First-principles data

According to HSE06, a C dangling bond (backed by three Si, a C adatom over a second-layer C) with added OH near the interface of SiO2 on the polar faces of 4H-SiC (depth 0.4 Å from interface 1 into amorphous SiO2, 4H-SiC Si face (0001)) (remark: one site in one model; the site was built around H, so may be tight; a lower structure may be missing; its depth differs with its charge; not checked against measurements) has a binding energy with respect to a gas-phase OH radical, positive when bound, with charge q = 0 before and after of 4.16 eV, a binding energy (positive if bound) relative to a free OH radical (Fermi level at mid-gap of 4H-SiC) of 3.25 eV and a binding energy (positive if bound) relative to a free OH radical (Fermi level at the CBM of 4H-SiC) of 4.16 eV.